Calculated properties

crystal & space group & system & functional & remark & result \\
\hline
La$_6$P$_4$TeSe & C2/m & - & r2SCAN+SOC & - & volume 29.0 Å³ per atom \\
MoN$_2$F$_4$ & P$\bar{1}$ & at 2 GPa & rVV10 & - & lowest zone-centre optic mode frequency (negative when imaginary) 34.56 cm-1 \\
Be$_4$NaP$_3$ & R$\bar{3}$m & - & PBEsol & without LO-TO splitting & ω$_{max}$(Γ) 683 cm-1 \\
Al$_3$NiPtPdZr$_3$ & P$\bar{6}$ & - & r2SCAN & - & electronic density of states near the Fermi level (within about 0.2 eV) 0.333 states/eV per atom \\
Y$_3$SiC & Pm$\bar{3}$m & - & PBEsol & - & Hill-averaged Poisson ratio 0.200; v$_L$ (polycrystal) 6.199 km s⁻¹; isotropic aggregate V$_S$ 3.796 km s⁻¹; θ$_D$ from the mean sound velocity 449.3 K \\
Sr2Mg3O5 & Immm & +0.8% uniaxial strain along [001] & PBEsol & - & volume 12.9 Å³ per atom \\
Ag4PbSiS6 & Cm & - & LDA & - & formation energy from the elements -0.31 eV/atom \\
AlWTiC & P$\bar{3}$m1 & - & PBEsol & - & compression modulus 173 GPa \\